Relaxed structures from a DFT study of Sn on Si's site next to interstitial H in SiO2 (P3221)

They can include metastable forms and reference structures, such as a clean host or a free molecule. Learned potentials proposed many of the starting structures, and made any amorphous part.

A periodic cell (HO96Si47Sn, charge +1), relaxed in HSE06:
145
Lattice="-12.4556 4.3147 0 -2.4911 -12.9442 0 7.4733 4.3147 10.9336" pbc="T T T"
Si -8.601 -6.399 0.009
Si -3.732 -6.295 0.001
Si -11.13 -2.084 0.015
Si -1.213 -2.007 0.032
O -2.256 -6.138 0.632
O -4.775 -10.435 0.668
O -7.154 -6.139 0.658
O -9.713 -1.824 0.728
O -4.752 -1.808 0.696
O -7.302 2.486 0.738
O -11.939 -5.901 0.829
O 0.154 -1.554 0.809
H 0.08 0.426 1.016
O -9.836 1.797 1.025
O -2.408 -11.54 1.135
O -12.215 -2.508 1.123
O -7.224 -2.524 1.125
O -2.277 -2.5 1.136
O -4.777 1.835 1.097
O -9.576 -6.902 1.2
O -4.701 -6.827 1.176
Si -6.151 -6.588 1.839
Si -1.202 -6.568 1.779
Si -8.639 -2.264 1.846
Si -3.723 -2.296 1.834
Si -11.196 2.093 1.821
Si -6.197 2.06 1.83
Si -3.851 -10.947 1.859
Si -10.971 -6.594 1.932
O -11.643 -7.951 2.48
O -6.637 -7.962 2.532
O -1.625 -7.962 2.478
O -4.192 -3.674 2.521
O 0.713 -3.588 2.456
O -6.624 0.686 2.546
O -9.104 -3.632 2.562
O -1.891 0.683 2.56
O -3.426 -9.785 2.841
O -1.117 -5.409 2.901
O -6.064 3.228 2.932
O -6.085 -5.431 2.961
O -3.64 -1.179 3.003
O -8.509 -1.097 2.954
O 1.473 -1.11 2.963
O -10.834 -5.54 3.129
Si -7.598 -8.634 3.644
Si -2.552 -8.645 3.599
Si -0.156 -4.324 3.609
Si -9.97 -4.32 3.731
Si -5.122 -4.346 3.662
Si -2.743 -0.064 3.724
Si -7.561 -0.003 3.664
Si -10.046 4.319 3.651
O -3.53 -7.556 4.248
O -8.525 -7.51 4.333
O 1.451 1.109 4.318
O -10.971 -3.247 4.385
O -6.022 -3.23 4.396
O -1.053 -3.232 4.379
O -8.485 1.116 4.368
O -3.66 1.023 4.467
O -1.665 -9.339 4.746
O 0.828 -5.037 4.668
O -1.684 -0.709 4.745
O -4.192 -5.068 4.766
O -6.622 -0.698 4.773
O -9.107 3.647 4.763
O -4.188 3.582 4.758
O -9.003 -4.944 4.858
Si -3.671 -6.445 5.413
Si 1.314 -6.362 5.447
Si -8.619 -6.379 5.484
Si -6.154 -2.057 5.495
Si -1.154 -2.048 5.47
Si -3.724 2.244 5.528
Si 1.299 2.239 5.464
Si -8.632 2.281 5.474
O -2.256 -6.168 6.126
O 0.278 -1.749 6.14
O -7.182 -6.202 6.177
O -4.727 -1.804 6.21
O -9.73 -1.744 6.167
O -2.271 2.486 6.178
O 2.715 2.488 6.18
O -7.22 2.589 6.182
O -4.711 -7.024 6.501
O 0.243 -6.811 6.565
O -7.238 -2.47 6.619
O -2.197 -2.471 6.621
O 2.751 -2.495 6.587
O 0.212 1.76 6.553
O -7.228 6.11 6.573
O -4.76 1.855 6.698
Si -6.107 -6.735 7.24
Si -1.188 -6.581 7.262
Si -3.638 -2.284 7.297
Si -8.678 -2.217 7.292
Si 1.322 -2.223 7.282
Si -1.197 2.025 7.293
Si 3.804 2.044 7.283
Si -6.209 2.119 7.342
O -4.06 -3.715 7.913
O -1.656 -7.94 7.992
O 3.294 -7.894 8.003
O 0.801 -3.591 7.953
O -6.748 0.744 7.993
O -1.696 0.661 8.005
O 3.34 0.691 8.022
O -4.16 4.883 7.963
O -5.887 -5.604 8.361
O -1.073 -5.401 8.359
O 3.875 -5.384 8.434
O 1.451 -1.082 8.415
O -1.03 3.187 8.402
O 3.931 3.216 8.383
O -3.561 -1.179 8.489
O -6.115 3.242 8.5
Si -5.016 -4.427 8.988
Si 2.347 -8.612 9.089
Si -0.129 -4.301 9.061
Si 4.683 -4.159 9.086
Si -2.599 -0.042 9.145
Si 2.355 0.046 9.128
Si -5.08 4.296 9.147
Si -0.116 4.317 9.101
O -6.095 -3.339 9.522
O 3.72 -3.025 9.69
O 1.386 -7.532 9.797
O -1.064 -3.219 9.8
O 1.392 1.174 9.757
O -1.073 5.435 9.769
O -3.548 1.05 9.852
O -5.908 5.468 9.889
O -4.148 -4.977 10.231
O 0.817 -4.998 10.171
O -4.125 3.59 10.229
O 5.766 3.655 10.233
O -1.66 -0.722 10.267
O 3.236 -0.573 10.336
O 0.794 3.666 10.263
O -6.932 -0.366 10.38
Sn -6.038 -1.961 10.811
Si 1.25 -6.363 10.89
Si 1.287 2.282 10.927
Si -1.22 6.563 10.91

A periodic cell (HO96Si47Sn, net moment 1 μB), relaxed in HSE06:
145
Lattice="-12.4556 4.3147 0 -2.4911 -12.9442 0 7.4733 4.3147 10.9336" pbc="T T T"
Si -6.212 -10.68 0.013
Si -8.699 -6.384 0.01
Si -1.204 -2.046 0.005
H -2.363 -12.189 0.534
O -2.318 -6.085 0.599
O -4.791 -10.395 0.711
O -7.292 -6.15 0.748
O -9.765 -1.859 0.735
O -4.78 -1.817 0.706
O -7.234 2.521 0.715
O -12.268 2.594 0.758
O -2.338 -11.356 1.022
O -12.29 -2.557 1.007
O -9.815 -6.83 1.072
O -4.779 -6.798 1.099
O -7.262 -2.539 1.083
O -2.295 -2.526 1.091
O -9.754 1.854 1.056
O -4.761 1.804 1.154
O -12.288 -5.825 1.341
Si -1.243 -6.543 1.714
Si -3.724 -10.933 1.787
Si -6.19 -6.582 1.841
Si -8.665 -2.289 1.831
Si -3.714 -2.283 1.824
Si -11.151 2.082 1.812
Si -6.185 2.077 1.85
Si -11.08 -6.588 2.044
O -1.693 -7.877 2.472
O -11.596 0.686 2.475
O -1.788 0.689 2.513
O -11.538 -8.039 2.584
O -6.615 -7.962 2.558
O -9.108 -3.654 2.565
O -4.189 -3.64 2.552
O -6.672 0.717 2.557
O -1.071 -5.361 2.8
O -3.421 -9.795 2.868
O -8.523 -1.112 2.925
O -6.073 -5.42 2.954
O -3.588 -1.138 2.955
O 1.444 -1.112 2.96
O -6.059 3.249 2.953
O -10.677 -5.663 3.295
Si -2.553 -8.645 3.58
Si -0.101 -4.331 3.565
Si -7.585 -8.621 3.669
Si -5.115 -4.344 3.674
Si -7.597 -0.013 3.653
Si -2.66 -0.028 3.661
Si -10.056 4.286 3.674
Si -9.914 -4.344 3.781
O -3.543 -7.595 4.297
O -0.998 -3.215 4.3
O 1.476 1.111 4.336
O -8.479 -7.469 4.355
O -10.967 -3.291 4.392
O -6.036 -3.255 4.425
O -8.544 1.067 4.383
O -3.584 1.054 4.414
O -1.586 -9.296 4.695
O 0.804 -5.086 4.663
O -6.644 -0.716 4.744
O -1.666 -0.713 4.732
O -4.175 -5.082 4.76
O -9.182 3.587 4.829
O -4.197 3.587 4.79
O -8.897 -4.87 4.92
Si -3.647 -6.451 5.425
Si 1.322 -6.395 5.44
Si -1.151 -2.074 5.425
Si 1.351 2.287 5.431
Si -8.561 -6.337 5.507
Si -6.163 -2.054 5.496
Si -8.67 2.223 5.501
Si -3.706 2.233 5.51
O -2.211 -6.165 6.099
O -9.706 -1.773 6.117
O -7.121 -6.186 6.197
O -4.721 -1.776 6.162
O 0.254 -1.792 6.16
O -7.238 2.511 6.179
O -2.273 2.511 6.191
O 2.763 2.533 6.163
O -2.23 -2.575 6.516
O 0.251 1.862 6.531
O -4.656 -6.98 6.566
O 0.276 -6.817 6.592
O 2.73 -2.558 6.625
O -4.761 1.785 6.647
O -7.185 6.154 6.585
O -7.221 -2.427 6.657
Si -3.635 -2.283 7.238
Si -6.064 -6.701 7.286
Si -1.167 -6.569 7.261
Si -8.681 -2.177 7.296
Si 1.308 -2.231 7.306
Si -6.196 2.064 7.325
Si -1.155 2.091 7.274
Si 3.836 2.087 7.277
O -4.15 -3.63 7.946
O -1.637 -7.92 8
O 3.304 -7.845 8.033
O 0.795 -3.571 8.031
O -6.724 0.723 8.045
O -1.587 0.712 7.99
O 3.351 0.732 8.003
O -4.124 4.897 7.968
O -1.078 -5.381 8.348
O -3.44 -1.116 8.345
O -5.889 -5.581 8.416
O 3.789 -5.287 8.367
O 1.445 -1.033 8.379
O -6.075 3.228 8.436
O -1.024 3.239 8.398
O 3.957 3.251 8.386
Si 2.376 -8.59 9.117
Si -5.061 -4.369 9.064
Si -0.154 -4.301 9.105
Si 4.62 -4.12 9.107
Si -2.533 0.003 9.076
Si 2.343 0.099 9.093
Si -5.082 4.298 9.114
Si -0.105 4.355 9.11
O 3.664 -2.912 9.596
O -6.123 -3.376 9.735
O 1.374 1.233 9.705
O 1.404 -7.537 9.849
O -1.104 -3.217 9.819
O -3.522 1.075 9.771
O -5.969 5.443 9.822
O -1.057 5.463 9.783
O 0.757 -5.02 10.224
O -4.065 -4.949 10.199
O -1.643 -0.686 10.225
O -4.136 3.603 10.217
O 5.805 3.643 10.23
O 3.187 -0.501 10.334
O 0.792 3.697 10.281
O 5.307 -4.656 10.451
Sn -5.647 -1.595 10.515
Si 3.687 -1.931 10.886
Si -3.683 2.223 10.902
Si 1.27 2.296 10.915
Si -1.17 6.614 10.909

A periodic cell (HO96Si47Sn, charge -1), relaxed in HSE06:
145
Lattice="-12.4556 4.3147 0 -2.4911 -12.9442 0 7.4733 4.3147 10.9336" pbc="T T T"
Si -6.185 -10.663 0.007
Si -8.798 -6.407 0.035
Si -1.223 -2.012 0.062
O -2.363 -6.098 0.616
O -4.769 -10.371 0.694
O -4.828 -1.821 0.734
O -7.218 2.573 0.684
O -7.416 -6.215 0.84
O -12.324 -2.64 0.829
O -9.82 -1.817 0.759
O -12.275 2.516 0.808
O -9.981 -6.815 1.03
O -9.718 1.896 1.023
O -4.852 -6.777 1.105
O -7.318 -2.557 1.051
O -2.33 -2.479 1.145
O -4.765 1.794 1.116
O -2.513 -11.73 1.322
H -1.615 -11.334 1.341
O -12.631 -6.352 1.324
Si -1.22 -6.589 1.643
Si -3.795 -10.969 1.849
Si -8.708 -2.292 1.821
Si -11.103 2.071 1.811
Si -6.188 2.067 1.812
Si -6.252 -6.62 1.876
Si -3.766 -2.305 1.851
Si -11.252 -6.696 2.026
O -1.681 -7.893 2.443
O -9.165 -3.66 2.534
O -4.237 -3.706 2.5
O -11.44 0.63 2.454
O -6.709 0.703 2.494
O -6.604 -8.013 2.607
O -2.184 0.842 2.589
O -0.935 -5.408 2.707
O -8.899 4.822 2.779
O -3.482 -9.774 2.897
O -8.525 -1.138 2.932
O -6.127 -5.462 2.992
O 1.505 -1.162 2.996
O -6.049 3.194 2.96
O -10.911 -5.556 3.12
O -3.691 -1.227 3.05
Si -0.004 -4.362 3.496
Si -2.548 -8.656 3.556
Si -7.588 -0.029 3.631
Si -7.567 -8.706 3.703
Si -10.02 -4.373 3.705
Si -5.14 -4.38 3.66
Si -2.792 -0.071 3.732
Si -10.021 4.221 3.76
O -0.919 -3.213 4.15
O -3.496 -7.596 4.322
O -8.462 -7.573 4.419
O -10.996 -3.291 4.388
O -6.05 -3.273 4.393
O -8.521 1.043 4.391
O 1.507 1.072 4.375
O -1.525 -9.306 4.624
O -1.622 -0.732 4.636
O -4.173 -5.092 4.737
O 0.832 -5.085 4.668
O -6.61 -0.727 4.702
O -3.729 0.849 4.665
O -9.014 -4.993 4.8
O -4.178 3.464 4.794
O -9.226 3.517 4.969
Si -1.102 -2.103 5.303
Si -3.653 -6.449 5.438
Si 1.332 -6.401 5.445
Si 1.408 2.307 5.404
Si -8.574 -6.376 5.497
Si -6.148 -2.069 5.465
Si -8.675 2.137 5.566
Si -3.729 2.149 5.613
O -2.231 -6.153 6.136
O -9.695 -1.811 6.121
O -4.703 -1.82 6.121
O 0.283 -1.831 6.088
O 2.829 2.559 6.123
O -7.141 -6.105 6.166
O -2.259 2.417 6.213
O -2.201 -2.672 6.328
O -7.251 2.419 6.254
O 0.319 1.964 6.535
O -4.701 -6.952 6.557
O 0.271 -6.794 6.593
O -7.214 -2.435 6.614
O -7.157 6.137 6.624
O 2.714 -2.689 6.66
O -4.756 1.842 6.811
Si -3.539 -2.291 7.135
Si -6.091 -6.583 7.291
Si -1.166 -6.565 7.274
Si 1.289 -2.263 7.281
Si -8.654 -2.196 7.3
Si -1.092 2.108 7.282
Si 3.854 2.104 7.282
Si -6.218 2.062 7.441
O -3.98 -3.612 7.924
O -1.602 -7.937 7.994
O 3.341 -7.876 8.025
O 0.712 -3.55 8.042
O -1.348 0.721 8.045
O 3.334 0.756 7.996
O -4.189 5.045 8.009
O -3.213 -1.022 8.075
O -6.696 0.734 8.2
O 3.804 -5.297 8.346
O 1.447 -1.031 8.313
O -5.878 -5.411 8.353
O -1.09 -5.407 8.39
O -1.048 3.301 8.368
O 3.964 3.27 8.387
O -6.13 3.303 8.47
Si -5.023 -4.209 9.033
Si -2.434 0.028 9.013
Si 2.398 -8.577 9.126
Si -0.189 -4.304 9.138
Si 2.334 0.083 9.067
Si -5.126 4.374 9.134
Si -0.102 4.378 9.099
Si 4.645 -4.225 9.219
O -5.954 -3.073 9.597
O -3.354 1.222 9.613
O 3.642 -3.03 9.677
O 1.374 1.206 9.714
O 1.421 -7.496 9.812
O -1.023 5.521 9.751
O -1.16 -3.246 9.858
O -6.038 5.468 9.875
O 0.759 -4.994 10.24
O -4.087 -4.891 10.18
O -1.658 -0.701 10.223
O -4.153 3.656 10.202
Sn -5.228 -1.283 10.329
O 3.177 -0.561 10.281
O 0.766 3.68 10.269
O 5.776 3.651 10.263
O 5.341 -4.847 10.494
Si -3.671 2.251 10.816
Si 3.649 -1.977 10.895
Si 1.24 2.281 10.911
Si -1.158 6.683 10.869

A periodic cell (HO96Si47Sn, charge +1), relaxed in DD-r2SCAN (41.7% exact exchange):
145
Lattice="-12.2604 4.2471 0 -2.4521 -12.7414 0 7.3562 4.2471 10.7833" pbc="T T T"
Si -8.459 -6.271 0.012
Si -3.669 -6.171 0
Si -10.953 -2.024 0.01
Si -1.186 -1.951 0.024
O -4.657 -10.269 0.628
O -7.002 -6.032 0.613
O -2.19 -6.023 0.593
O -9.524 -1.791 0.676
O -4.64 -1.764 0.652
O -7.136 2.471 0.674
O -11.699 -5.811 0.783
O -12.062 2.712 0.756
H 0.139 0.428 1.009
O -2.321 -11.347 1.137
O -11.992 -2.462 1.14
O -7.072 -2.48 1.144
O -2.204 -2.459 1.147
O -9.626 1.773 1.061
O -4.658 1.808 1.122
O -9.378 -6.789 1.226
O -4.592 -6.72 1.187
Si -3.775 -10.795 1.829
Si -6.048 -6.501 1.811
Si -1.182 -6.477 1.753
Si -3.656 -2.273 1.804
Si -8.499 -2.249 1.817
Si -11.009 2.043 1.799
Si -6.093 2.016 1.798
Si -10.786 -6.505 1.91
O -11.483 -7.854 2.415
O -1.63 -7.873 2.405
O -4.152 -3.646 2.449
O 0.68 -3.562 2.396
O -6.561 -7.869 2.461
O -8.991 -3.615 2.486
O -6.564 0.644 2.46
O -1.863 0.623 2.48
O -3.407 -9.665 2.854
O -1.129 -5.356 2.897
O -8.411 -1.117 2.949
O -6.001 3.144 2.927
O -6.014 -5.378 2.951
O -3.606 -1.191 2.991
O 1.414 -1.114 2.955
O -10.7 -5.48 3.122
Si -7.513 -8.489 3.593
Si -2.544 -8.501 3.554
Si -5.07 -4.269 3.609
Si -0.189 -4.246 3.563
Si -7.481 0.005 3.607
Si -9.921 4.264 3.6
Si -9.849 -4.246 3.678
Si -2.724 -0.053 3.665
O -3.502 -7.389 4.16
O -8.428 -7.346 4.234
O 1.398 1.145 4.22
O -10.831 -3.147 4.284
O -5.958 -3.133 4.297
O -1.079 -3.129 4.278
O -8.392 1.143 4.267
O -3.627 1.069 4.34
O -1.663 -9.138 4.721
O -4.147 -4.938 4.735
O 0.778 -4.906 4.652
O -6.542 -0.634 4.734
O -1.696 -0.646 4.729
O -8.997 3.64 4.734
O -4.154 3.584 4.735
O -8.893 -4.82 4.822
Si -3.6 -6.308 5.341
Si -8.476 -6.25 5.404
Si 1.3 -6.232 5.375
Si -6.05 -1.991 5.415
Si -1.136 -1.986 5.397
Si -3.663 2.238 5.443
Si 1.286 2.237 5.391
Si -8.495 2.274 5.395
O -7.024 -6.101 6.039
O -2.17 -6.055 6.003
O -9.536 -1.706 6.044
O 0.309 -1.718 6.02
O -4.612 -1.762 6.086
O -2.203 2.45 6.055
O 2.714 2.459 6.063
O -7.067 2.558 6.05
O -4.587 -6.894 6.457
O 0.285 -6.704 6.518
O 2.746 -2.449 6.533
O 0.246 1.737 6.498
O -7.07 6.021 6.522
O -7.085 -2.419 6.56
O -2.125 -2.432 6.572
O -4.652 1.811 6.624
Si -6.005 -6.642 7.137
Si -1.159 -6.494 7.165
Si -3.578 -2.268 7.198
Si -8.534 -2.195 7.191
Si 1.305 -2.202 7.182
Si -1.176 1.976 7.192
Si 3.755 1.996 7.185
Si -6.107 2.066 7.227
O -1.66 -7.852 7.842
O -4.032 -3.695 7.763
O 0.763 -3.567 7.813
O -6.682 0.702 7.835
O -4.121 4.772 7.81
O 3.219 -7.805 7.853
O -1.7 0.614 7.862
O 3.262 0.642 7.875
O -5.849 -5.542 8.283
O -1.083 -5.351 8.286
O 1.388 -1.09 8.33
O -1.053 3.106 8.32
O 3.845 3.13 8.311
O 3.778 -5.328 8.353
O -3.54 -1.199 8.41
O -6.042 3.155 8.401
Si -4.983 -4.351 8.861
Si -0.156 -4.228 8.942
Si 2.284 -8.47 8.966
Si 4.576 -4.086 8.953
Si -2.592 -0.041 9.02
Si 2.286 0.05 9
Si -5.032 4.235 9.01
Si -0.149 4.254 8.972
O -6.023 -3.235 9.362
O 3.635 -2.939 9.532
O 1.338 -7.367 9.625
O -1.08 -3.126 9.636
O 1.346 1.198 9.592
O -1.086 5.394 9.599
O -3.531 1.07 9.681
O -5.854 5.424 9.699
O -4.126 -4.857 10.116
O 0.78 -4.87 10.075
O -4.088 3.581 10.117
O 5.656 3.648 10.129
O -1.661 -0.668 10.162
O 3.159 -0.526 10.219
O -6.833 -0.315 10.238
O 0.752 3.651 10.151
Si 1.242 -6.235 10.744
Sn -5.928 -1.887 10.656
Si 1.273 2.275 10.776
Si -1.192 6.492 10.756

A periodic cell (HO96Si47Sn, net moment 1 μB), relaxed in DD-r2SCAN (41.7% exact exchange):
145
Lattice="-12.2604 4.2471 0 -2.4521 -12.7414 0 7.3562 4.2471 10.7833" pbc="T T T"
Si -6.121 -10.49 0.016
Si -8.564 -6.263 0.018
Si -1.18 -1.989 0.001
H -2.294 -12.017 0.525
O -2.252 -5.97 0.548
O -4.689 -10.232 0.668
O -7.134 -6.055 0.691
O -9.573 -1.83 0.679
O -4.669 -1.779 0.658
O -7.078 2.506 0.663
O -12.035 2.559 0.709
O -2.272 -11.196 1.018
O -12.067 -2.521 1.003
O -9.609 -6.734 1.121
O -4.664 -6.694 1.124
O -7.109 -2.504 1.105
O -2.223 -2.494 1.105
O -9.554 1.828 1.081
O -4.656 1.767 1.177
O -12.073 -5.759 1.307
Si -1.222 -6.46 1.675
Si -3.661 -10.785 1.755
Si -6.091 -6.505 1.815
Si -8.529 -2.285 1.802
Si -3.653 -2.27 1.794
Si -10.967 2.028 1.786
Si -6.092 2.025 1.823
Si -10.902 -6.519 2.038
O -1.701 -7.797 2.381
O -11.437 0.63 2.392
O -1.784 0.633 2.436
O -11.374 -7.965 2.539
O -6.547 -7.882 2.486
O -9.006 -3.65 2.486
O -4.159 -3.624 2.475
O -6.621 0.666 2.469
O -1.082 -5.322 2.793
O -3.39 -9.686 2.867
O -3.56 -1.162 2.948
O -8.43 -1.147 2.924
O -6.014 -5.379 2.95
O 1.388 -1.137 2.96
O -5.999 3.152 2.958
O -10.556 -5.607 3.302
Si -2.54 -8.507 3.524
Si -0.128 -4.262 3.506
Si -7.5 -8.491 3.624
Si -5.071 -4.278 3.621
Si -7.524 -0.016 3.598
Si -2.65 -0.028 3.606
Si -9.932 4.211 3.638
Si -9.799 -4.28 3.728
O -3.515 -7.436 4.199
O -1.012 -3.116 4.178
O 1.426 1.133 4.244
O -8.373 -7.318 4.267
O -10.831 -3.201 4.293
O -5.981 -3.167 4.324
O -8.456 1.086 4.284
O -3.563 1.077 4.309
O 0.762 -4.957 4.638
O -1.576 -9.102 4.654
O -4.135 -4.961 4.727
O -6.571 -0.659 4.709
O -1.67 -0.66 4.705
O -9.078 3.563 4.821
O -4.158 3.569 4.767
O -8.787 -4.757 4.876
Si -3.58 -6.326 5.347
Si -1.127 -2.023 5.338
Si 1.306 -6.268 5.364
Si -8.416 -6.214 5.431
Si -6.065 -1.997 5.416
Si -8.537 2.198 5.433
Si -3.647 2.212 5.437
Si 1.345 2.282 5.354
O -2.134 -6.065 5.976
O 0.289 -1.771 6.032
O -9.513 -1.743 5.989
O -4.61 -1.748 6.032
O 2.768 2.501 6.043
O -6.963 -6.076 6.065
O -7.093 2.454 6.064
O -2.205 2.462 6.074
O -2.157 -2.558 6.441
O -4.538 -6.867 6.509
O 0.313 -6.702 6.541
O 0.294 1.852 6.479
O -7.026 6.06 6.538
O 2.72 -2.536 6.577
O -7.073 -2.382 6.599
O -4.656 1.738 6.589
Si -3.567 -2.273 7.125
Si -5.961 -6.614 7.18
Si -1.142 -6.486 7.161
Si -8.543 -2.162 7.192
Si 1.286 -2.221 7.207
Si -6.097 2 7.231
Si -1.125 2.042 7.177
Si 3.787 2.032 7.181
O -1.635 -7.841 7.85
O -4.116 -3.61 7.797
O -4.092 4.786 7.81
O 3.221 -7.763 7.881
O 0.745 -3.556 7.89
O -6.653 0.672 7.924
O -1.555 0.659 7.853
O 3.27 0.679 7.858
O -3.392 -1.132 8.241
O -5.832 -5.53 8.336
O -1.104 -5.339 8.276
O 3.677 -5.239 8.282
O 1.378 -1.047 8.292
O -1.05 3.162 8.318
O 3.864 3.157 8.316
O -6.008 3.141 8.35
Si -5.025 -4.294 8.933
Si -2.514 0.006 8.944
Si 2.304 -8.451 8.994
Si -0.198 -4.233 8.987
Si 4.496 -4.063 8.989
Si 2.268 0.096 8.964
Si -5.034 4.238 8.978
Si -0.135 4.292 8.983
O 3.567 -2.842 9.45
O 1.323 1.25 9.541
O -6.071 -3.275 9.552
O -1.134 -3.123 9.648
O -3.49 1.111 9.574
O -5.908 5.404 9.639
O -1.061 5.432 9.609
O 1.343 -7.374 9.673
O 0.702 -4.896 10.132
O -4.048 -4.818 10.095
O -1.666 -0.634 10.137
O -4.095 3.599 10.103
O 5.684 3.635 10.131
O 3.101 -0.464 10.215
O 0.745 3.676 10.172
O 5.176 -4.572 10.333
Sn -5.585 -1.545 10.376
Si 3.628 -1.881 10.739
Si -3.618 2.215 10.734
Si 1.253 2.282 10.765
Si -1.144 6.547 10.756

A periodic cell (HO96Si47Sn, charge -1), relaxed in DD-r2SCAN (41.7% exact exchange):
145
Lattice="-12.2604 4.2471 0 -2.4521 -12.7414 0 7.3562 4.2471 10.7833" pbc="T T T"
Si -6.092 -10.464 0.025
Si -8.654 -6.265 0.041
Si -1.202 -1.951 0.074
O -2.288 -5.963 0.58
O -4.667 -10.207 0.675
O -9.618 -1.767 0.721
O -4.712 -1.769 0.697
O -7.064 2.568 0.656
O -7.249 -6.107 0.785
O -12.041 2.472 0.764
O -12.093 -2.585 0.853
O -9.784 -6.687 1.072
O -4.727 -6.667 1.147
O -7.158 -2.514 1.086
O -9.515 1.871 1.07
O -2.259 -2.441 1.178
O -4.662 1.774 1.154
O -2.439 -11.571 1.311
H -1.555 -11.172 1.323
O -12.416 -6.228 1.32
Si -1.198 -6.49 1.626
Si -3.724 -10.832 1.823
Si -8.563 -2.274 1.807
Si -3.705 -2.28 1.835
Si -10.919 2.019 1.8
Si -6.094 2.029 1.805
Si -6.147 -6.533 1.857
Si -11.066 -6.604 2.032
O -1.704 -7.793 2.369
O -4.21 -3.675 2.439
O -11.276 0.579 2.399
O -6.647 0.664 2.429
O -6.539 -7.924 2.541
O -9.055 -3.644 2.466
O -2.145 0.756 2.508
O -0.946 -5.359 2.733
O -8.786 4.701 2.722
O -3.438 -9.676 2.906
O -8.419 -1.163 2.949
O -6.064 -5.412 2.997
O 1.443 -1.18 3.006
O -5.99 3.11 2.983
O -3.668 -1.24 3.053
O -10.756 -5.509 3.163
Si -2.538 -8.518 3.512
Si -0.029 -4.283 3.466
Si -5.095 -4.307 3.62
Si -7.503 -0.023 3.593
Si -7.489 -8.55 3.67
Si -9.889 -4.29 3.673
Si -2.786 -0.064 3.689
Si -9.896 4.153 3.728
O -0.927 -3.103 4.052
O -3.482 -7.451 4.25
O -8.365 -7.382 4.324
O -10.85 -3.177 4.295
O -5.996 -3.186 4.311
O -8.426 1.068 4.309
O 1.465 1.099 4.295
O -3.712 0.918 4.54
O -1.503 -9.101 4.589
O -1.654 -0.68 4.65
O -4.126 -4.97 4.709
O 0.791 -4.939 4.672
O -6.528 -0.665 4.684
O -8.89 -4.84 4.795
O -4.151 3.49 4.8
O -9.109 3.503 4.954
Si -1.081 -2.049 5.243
Si 1.408 2.312 5.336
Si -3.583 -6.32 5.374
Si 1.323 -6.263 5.387
Si -8.426 -6.228 5.435
Si -6.044 -2.01 5.399
Si -8.533 2.128 5.503
Si -3.671 2.157 5.544
O -2.143 -6.051 6.015
O -9.496 -1.771 6.016
O -4.583 -1.794 5.995
O 0.316 -1.795 5.984
O 2.837 2.532 6.018
O -6.978 -5.994 6.053
O -7.097 2.385 6.144
O -2.191 2.393 6.097
O -2.12 -2.664 6.286
O -4.575 -6.81 6.532
O 0.36 1.972 6.489
O 0.317 -6.68 6.558
O 2.709 -2.642 6.618
O -7.057 -2.382 6.577
O -6.995 6.06 6.586
O -4.646 1.805 6.757
Si -3.47 -2.274 7.042
Si -5.986 -6.476 7.211
Si -1.135 -6.472 7.184
Si -8.508 -2.175 7.218
Si 1.273 -2.24 7.196
Si -1.063 2.084 7.188
Si 3.809 2.061 7.199
Si -6.112 2.012 7.35
O -3.961 -3.574 7.812
O -1.6 -7.84 7.862
O 3.265 -7.787 7.895
O 0.679 -3.529 7.911
O -1.326 0.695 7.91
O 3.265 0.713 7.863
O -4.146 4.948 7.876
O -3.164 -1.02 7.981
O -6.624 0.69 8.07
O 1.387 -1.034 8.244
O -5.837 -5.333 8.301
O -1.106 -5.349 8.32
O 3.704 -5.25 8.294
O -1.07 3.243 8.294
O 3.87 3.19 8.327
O -6.054 3.224 8.393
Si -4.993 -4.117 8.938
Si -2.412 0.053 8.89
Si 2.326 -8.43 9.019
Si -0.222 -4.224 9.027
Si 2.267 0.096 8.951
Si -5.077 4.324 9.016
Si -0.133 4.332 8.986
Si 4.537 -4.154 9.114
O -3.309 1.271 9.442
O -5.894 -2.957 9.462
O 3.562 -2.946 9.544
O 1.331 1.243 9.556
O -1.027 5.502 9.594
O 1.363 -7.326 9.654
O -1.182 -3.139 9.69
O -5.986 5.437 9.705
O -4.071 -4.752 10.105
O -1.654 -0.626 10.124
O -4.115 3.659 10.11
O 0.71 -4.863 10.157
Sn -5.152 -1.212 10.219
O 3.091 -0.509 10.182
O 5.65 3.649 10.182
O 0.718 3.674 10.175
O 5.247 -4.722 10.392
Si -3.601 2.257 10.67
Si -1.133 6.622 10.739
Si 3.599 -1.912 10.763
Si 1.228 2.281 10.772
